We ran harmonic transition-state theory on optB88-vdW//rev-vdW-DF2 on the reaction Rh(MeCp)(chd)* + O* → Rh(MeCp)* + cyclo[CH(O)CH2CH2CHCHCH]* on Rh(111) precovered with 7.6 O per nm² (1.57 nm² cell, chd: 1,3-cyclohexadiene) (remark: the same calculation in rev-vdW-DF2 missed its lab check on clean surfaces' barriers; includes a transfer of charge that depends on the cell, and is probably overstated; the layer has a lower arrangement that the search missed; the layer rearranges into a higher form than its reference, and a lower one may exist; the search may have missed a lower arrangement of the layer; the path may rise further; only an estimate, as no saddle converged; may be too fast, as any rise to the separated fragments isn't counted) and found that its base-10 logarithm of the per-site forward rate constant in s⁻¹ at 200 °C and unit coverages is -1.3, its base-10 logarithm of the per-site forward rate constant in s⁻¹ at 300 °C and unit coverages is 1.1 and its base-10 logarithm of the per-site forward rate constant in s⁻¹ at 400 °C and unit coverages is 2.8.

When SiH(CH$_3$)$_3$* → SiH(CH$_3$)$_2$* + CH$_3$* on Ir(111) precovered with 7.8 Si atoms/nm² (lateral cell area: 1.03 nm²) is calculated with harmonic transition-state theory on r2SCAN+rVV10//rev-vdW-DF2 (remark: the same calculation in rev-vdW-DF2 missed its lab check on clean surfaces' barriers; may be too fast, as any rise to the separated fragments isn't counted), the log10 k$_{fwd}$ (s⁻¹) at 200 °C is 0.8, the log10 k$_{fwd}$ (s⁻¹) at 300 °C is 2.7, the log10 k$_{fwd}$ (s⁻¹) at 400 °C is 4.1 and the log10 of the reactive uptake coefficient per gas-surface collision at T = 300 °C is -9.2.

When CH$_3$CH$_2$CCHCCHCH* → CH$_3$CHCCHCCHCH* + H* on Co/Si-terminated CoSi$_2$(110) is calculated with harmonic transition-state theory on r2SCAN+rVV10//rev-vdW-DF2 (remark: the same calculation in rev-vdW-DF2 missed its lab check on barriers), the log10 k$_{fwd}$ (s⁻¹) at 200 °C is 9.4, the log10 k$_{fwd}$ (s⁻¹) at 300 °C is 10.0, the log10 k$_{fwd}$ (s⁻¹) at 400 °C is 10.4 and the log10 of the reverse rate constant in s⁻¹ at 300 °C, per site at unit coverages is 9.2.

We ran harmonic transition-state theory on r2SCAN+rVV10//rev-vdW-DF2 on the splitting of H$_2$* into 2 H* on IrAl(110) terminated by both Al and Ir, with H precoverage of 11.7 per nm² (lateral cell area: 1.02 nm²) (remark: the same calculation in rev-vdW-DF2 missed its lab check on clean surfaces' barriers) and found that its log10 k$_{fwd}$ (s⁻¹) at 200 °C is 0.4, its log10 k$_{fwd}$ (s⁻¹) at 300 °C is 1.9, its log10 k$_{fwd}$ (s⁻¹) at 400 °C is 3.0, its log10 of the reverse rate constant in s⁻¹ at 300 °C, per site at unit coverages is -6.3 and its log10 of the probability of reaction per impinging gas molecule at 300 °C, provided the layer does not block it is -9.8.

We ran harmonic transition-state theory on rev-vdW-DF2 on the bond-breaking step Al(CH$_3$)$_3$I* → Al(CH$_3$)$_2$I* + CH$_3$* on the Al/Cu-terminated (101) slab of θ-CuAl$_2$ (remark: this method missed its lab check on barriers) and found that its log10 k$_{fwd}$ (s⁻¹) at 200 °C is 5.2, its log10 k$_{fwd}$ (s⁻¹) at 300 °C is 6.5 and its log10 k$_{fwd}$ (s⁻¹) at 400 °C is 7.5.

We ran harmonic transition-state theory on rev-vdW-DF2 on the reaction Ru(acac)2(CO)2* + O* → Ru(acac)2(CO)* + CO2* on Ru(10-15) (acac: acetylacetonate) (remark: this method missed its lab check on barriers; a lower path, on which other bonds change too, may exist; the barrier may be far too high, as the path may not begin at the reactant's lowest pose; only an estimate, as no saddle converged) and found that its base-10 logarithm of the per-site forward rate constant in s⁻¹ at 200 °C and unit coverages is -4.4, its base-10 logarithm of the per-site forward rate constant in s⁻¹ at 300 °C and unit coverages is -1.4 and its base-10 logarithm of the per-site forward rate constant in s⁻¹ at 400 °C and unit coverages is 0.7.

We ran harmonic transition-state theory on RPBE//rev-vdW-DF2 on decomposition of adsorbed CH$_2$CO to adsorbed CH$_2$ and adsorbed CO on Al/Ru-terminated RuAl(110) (remark: the saddle is mainly another motion than the bond's breaking) and found that its log10 k$_{fwd}$ (s⁻¹) at 200 °C is 9.0, its log10 k$_{fwd}$ (s⁻¹) at 300 °C is 9.8, its log10 k$_{fwd}$ (s⁻¹) at 400 °C is 10.3, its log10 of the reverse rate constant in s⁻¹ at 300 °C, per site at unit coverages is 0.1 and its log10 of the reactive uptake coefficient per gas-surface collision at T = 300 °C is 0.0.

When the reaction Si3H8* → SiH3SiHSiH3* + H* on Ni-terminated δ-Ni2Si(100) (axes b < a < c) precovered with 13.4 Si per nm² (1.05 nm² cell) is calculated with harmonic transition-state theory on RPBE//rev-vdW-DF2 (remark: the reactant is unbound in this method, so this means little), the log10 k$_{fwd}$ (s⁻¹) at 200 °C is 7.8, the log10 k$_{fwd}$ (s⁻¹) at 300 °C is 8.6 and the log10 k$_{fwd}$ (s⁻¹) at 400 °C is 9.2.

When the reaction Sc(Me-amd)3* → Sc(Me-amd)2* + Me-amd* on Al/Sc-terminated Al3Sc(111) precovered with 10.3 Sc per nm² (2.03 nm² cell, Me-amd: N,N'-dimethylacetamidinate) is calculated with harmonic transition-state theory on optB88-vdW//rev-vdW-DF2 (remark: the same calculation in rev-vdW-DF2 missed its lab check on clean surfaces' barriers; the surface itself rearranges; the program warned about an electronic state; may be too fast, as any rise to the separated fragments isn't counted), the log10 k$_{fwd}$ (s⁻¹) at 200 °C is 10.5, the log10 k$_{fwd}$ (s⁻¹) at 300 °C is 10.9, the log10 k$_{fwd}$ (s⁻¹) at 400 °C is 11.2 and the log10 of the reactive uptake coefficient per gas-surface collision at T = 300 °C is 0.0.

We ran harmonic transition-state theory on optB88-vdW//rev-vdW-DF2 on the breakup of surface-bound Mo(PF$_3$)$_6$ into adsorbed Mo(PF$_3$)$_5$ and PF$_3$ fragments on the (110) face of molybdenum already carrying 6.8 NH per square nanometer (lateral cell area: 1.75 nm²) (remark: the same calculation in rev-vdW-DF2 missed its lab check on clean surfaces' barriers; only an estimate, as no saddle converged; may be too fast, as any rise to the separated fragments isn't counted) and found that its log10 k$_{fwd}$ (s⁻¹) at 200 °C is 3.1, its log10 k$_{fwd}$ (s⁻¹) at 300 °C is 4.8, its log10 k$_{fwd}$ (s⁻¹) at 400 °C is 6.0 and its log10 of the probability of reaction per impinging gas molecule at 300 °C, provided the layer does not block it is -6.8.

When SiH$_2$I$_2$* → SiHI$_2$* + H* on the Si-terminated tetragonal WSi$_2$(112) surface with 4.8 CH$_3$/nm² preadsorbed (lateral cell area: 1.24 nm²) is calculated with harmonic transition-state theory on rev-vdW-DF2 (remark: this method missed its lab check on clean surfaces' barriers; the surface itself rearranges; the layer rearranges into a higher form than its reference, and a lower one may exist), the log10 k$_{fwd}$ (s⁻¹) at 200 °C is 1.9, the log10 k$_{fwd}$ (s⁻¹) at 300 °C is 3.8, the log10 k$_{fwd}$ (s⁻¹) at 400 °C is 5.1, the log10 of the reverse rate constant in s⁻¹ at 300 °C, per site at unit coverages is 2.1 and the log10 of the probability of reaction per impinging gas molecule at 300 °C, provided the layer does not block it is -10.6.

We ran harmonic transition-state theory on RPBE//rev-vdW-DF2 on SiHCl$_3$* dissociation into SiHCl$_2$* and Cl* on the Si-terminated (112) surface of tetragonal MoSi$_2$ with 19.4 preadsorbed Mo atoms per nm² (lateral cell area: 1.24 nm²) (remark: an adsorbed state may be short-lived; it may split as it lands; no saddle was found on the path; further bonds break past the saddle) and found that its log10 k$_{fwd}$ (s⁻¹) at 200 °C is 7.6, its log10 k$_{fwd}$ (s⁻¹) at 300 °C is 8.6 and its log10 k$_{fwd}$ (s⁻¹) at 400 °C is 9.3.

We ran harmonic transition-state theory on optB88-vdW//rev-vdW-DF2 on the reaction CH2CHCH2O* → CH2CHCHO* + H* on Ni(111) (remark: the same calculation in rev-vdW-DF2 missed its lab check on barriers) and found that its log10 k$_{fwd}$ (s⁻¹) at 200 °C is 8.8, its log10 k$_{fwd}$ (s⁻¹) at 300 °C is 9.6, its log10 k$_{fwd}$ (s⁻¹) at 400 °C is 10.1 and its log10 of the reverse rate constant in s⁻¹ at 300 °C, per site at unit coverages is 4.9.

We ran harmonic transition-state theory on optB88-vdW//rev-vdW-DF2 on the reaction Zr(CH3CH(CH2)CH3)Br3* → Zr(CH3C(CH2)CH3)Br3* + H* on Al-terminated D023-ZrAl3(110) (remark: the same calculation in rev-vdW-DF2 missed its lab check on barriers; the barrier may be too low, as DFT didn't follow the whole path) and found that its log10 k$_{fwd}$ (s⁻¹) at 200 °C is 8.3, its log10 k$_{fwd}$ (s⁻¹) at 300 °C is 9.1, its log10 k$_{fwd}$ (s⁻¹) at 400 °C is 9.7 and its log10 of the reverse rate constant in s⁻¹ at 300 °C, per site at unit coverages is 8.4.

When Si$_2$Cl$_6$* → SiCl$_2$SiCl$_3$* + Cl* on NbSi$_2$(10$\bar{1}$2), Si-terminated, 3.3 N(CH$_3$)$_2$ nm⁻² precoverage (lateral cell area: 1.53 nm²) is calculated with harmonic transition-state theory on rev-vdW-DF2 (remark: this method missed its lab check on clean surfaces' barriers; an adsorbed state may be short-lived; the layer rearranges into a higher form than its reference, and a lower one may exist; the search may have missed a lower arrangement of the layer; getting through the layer probably has a higher barrier; may be too fast, as any rise to the separated fragments isn't counted), the log10 k$_{fwd}$ (s⁻¹) at 200 °C is 11.5, the log10 k$_{fwd}$ (s⁻¹) at 300 °C is 11.6 and the log10 k$_{fwd}$ (s⁻¹) at 400 °C is 11.7.

When the reaction CHCHCHCHC* → CHCCHCHC* + H* on Al/Cu-terminated η2-CuAl(001) (axes b < c < a) is calculated with harmonic transition-state theory on r2SCAN+rVV10//rev-vdW-DF2 (remark: the same calculation in rev-vdW-DF2 missed its lab check on barriers), the log10 k$_{fwd}$ (s⁻¹) at 200 °C is -1.3, the log10 k$_{fwd}$ (s⁻¹) at 300 °C is 1.2, the log10 k$_{fwd}$ (s⁻¹) at 400 °C is 3.0 and the log10 of the reverse rate constant in s⁻¹ at 300 °C, per site at unit coverages is 4.2.

When the reaction cyclo[C(CH$_3$)N(CH$_3$)SiH$_2$N(CH$_3$)]* → cyclo[C(CH$_3$)N(CH$_3$)SiHN(CH$_3$)]* + H* on Ni/Si-terminated NiSi(010) (axes b < a < c) is calculated with harmonic transition-state theory on r2SCAN+rVV10//rev-vdW-DF2 (remark: the same calculation in rev-vdW-DF2 missed its lab check on barriers), the log10 k$_{fwd}$ (s⁻¹) at 200 °C is 10.4, the log10 k$_{fwd}$ (s⁻¹) at 300 °C is 10.9, the log10 k$_{fwd}$ (s⁻¹) at 400 °C is 11.2 and the log10 of the reverse rate constant in s⁻¹ at 300 °C, per site at unit coverages is 7.5.

When the reaction NH3* + Br* → NH2* + HBr* on Hf/N-terminated HfN(100) is calculated with harmonic transition-state theory on r2SCAN+rVV10//rev-vdW-DF2 (remark: the same calculation in rev-vdW-DF2 missed its lab check on barriers; freeing the products takes more than this barrier; only an estimate, as no saddle converged; a reactant or product has no intact minimum), the base-10 logarithm of the per-site forward rate constant in s⁻¹ at 200 °C and unit coverages is -10.9, the base-10 logarithm of the per-site forward rate constant in s⁻¹ at 300 °C and unit coverages is -7.0 and the base-10 logarithm of the per-site forward rate constant in s⁻¹ at 400 °C and unit coverages is -4.2.

When the dissociation of adsorbed Al(CH$_3$CH(CH$_2$)CH$_3$)2Cl into adsorbed Al(CH$_3$CH(CH$_2$)CH$_3$)2 and Cl on Al-terminated Ni$_2$Al$_3$(10$\bar{1}$1) is calculated with harmonic transition-state theory on RPBE//rev-vdW-DF2, the log10 k$_{fwd}$ (s⁻¹) at 200 °C is 10.6, the log10 k$_{fwd}$ (s⁻¹) at 300 °C is 11.0, the log10 k$_{fwd}$ (s⁻¹) at 400 °C is 11.2, the log10 of the reverse rate constant in s⁻¹ at 300 °C, per site at unit coverages is 8.0 and the log10 of the reactive uptake coefficient per gas-surface collision at T = 300 °C is -3.3.

We ran harmonic transition-state theory on optB88-vdW//rev-vdW-DF2 on the surface reaction Al(CH$_2$CHCH$_2$)(CH$_3$)_ads → Al(CH$_3$)_ads + CH$_2$CHCH$_2$_ads on NiAl(100), Al termination (remark: the same calculation in rev-vdW-DF2 missed its lab check on barriers) and found that its log10 k$_{fwd}$ (s⁻¹) at 200 °C is 11.4, its log10 k$_{fwd}$ (s⁻¹) at 300 °C is 11.6, its log10 k$_{fwd}$ (s⁻¹) at 400 °C is 11.7 and its log10 of the reverse rate constant in s⁻¹ at 300 °C, per site at unit coverages is 2.1.

When the formation of CH* and H* from adsorbed CH$_2$ on (010)-oriented ScSi with Sc/Si surface termination (Miller indices for c < a < b) is calculated with harmonic transition-state theory on r2SCAN+rVV10//rev-vdW-DF2 (remark: the same calculation in rev-vdW-DF2 missed its lab check on barriers), the log10 k$_{fwd}$ (s⁻¹) at 200 °C is 3.4, the log10 k$_{fwd}$ (s⁻¹) at 300 °C is 5.1, the log10 k$_{fwd}$ (s⁻¹) at 400 °C is 6.3 and the log10 of the reverse rate constant in s⁻¹ at 300 °C, per site at unit coverages is 2.5.

When dissociation of adsorbed TaCl into adsorbed Ta and Cl on Si-terminated TaSi$_2$(10$\bar{1}$2) precovered with 5.2 Cl per nm² (lateral cell area: 1.53 nm²) is calculated with harmonic transition-state theory on rev-vdW-DF2 (remark: this method missed its lab check on clean surfaces' barriers; the layer rearranges into a higher form than its reference, and a lower one may exist; the barrier may be too high, as the path starts above the reactants' lowest state; the saddle has no imaginary mode on a rigid slab; the surface itself rearranges; the barrier may be too low, as DFT didn't follow the whole path), the log10 k$_{fwd}$ (s⁻¹) at 200 °C is -24.5, the log10 k$_{fwd}$ (s⁻¹) at 300 °C is -18.1 and the log10 k$_{fwd}$ (s⁻¹) at 400 °C is -13.6.

We ran harmonic transition-state theory on r2SCAN+rVV10//rev-vdW-DF2 on dissociation of surface-bound cyclo[CH$_2$CH$_2$CH$_2$CH$_2$CH] into cyclo[CH$_2$CH$_2$CH$_2$CHCH]* and H* on Mo$_5$Si$_3$(110) terminated by Si (remark: the same calculation in rev-vdW-DF2 missed its lab check on barriers) and found that its log10 k$_{fwd}$ (s⁻¹) at 200 °C is 3.4, its log10 k$_{fwd}$ (s⁻¹) at 300 °C is 5.0, its log10 k$_{fwd}$ (s⁻¹) at 400 °C is 6.1 and its log10 of the reverse rate constant in s⁻¹ at 300 °C, per site at unit coverages is -0.9.

When the reaction SiHF2* → SiHF* + F* on Si-terminated HfSi(210) (axes b < c < a) is calculated with harmonic transition-state theory on optB88-vdW//rev-vdW-DF2 (remark: the same calculation in rev-vdW-DF2 missed its lab check on barriers), the log10 k$_{fwd}$ (s⁻¹) at 200 °C is 10.3, the log10 k$_{fwd}$ (s⁻¹) at 300 °C is 10.7, the log10 k$_{fwd}$ (s⁻¹) at 400 °C is 11.0 and the log10 of the reverse rate constant in s⁻¹ at 300 °C, per site at unit coverages is 8.4.

We ran harmonic transition-state theory on rev-vdW-DF2 on the reaction Ti(CH3CH(CH3)O)4* → Ti(CH3CH(CH3)O)3* + CH3CH(CH3)O* on Si-terminated C54-TiSi2(111) (remark: this method missed its lab check on barriers) and found that its log10 k$_{fwd}$ (s⁻¹) at 200 °C is -2.2, its log10 k$_{fwd}$ (s⁻¹) at 300 °C is 0.3 and its log10 k$_{fwd}$ (s⁻¹) at 400 °C is 2.2.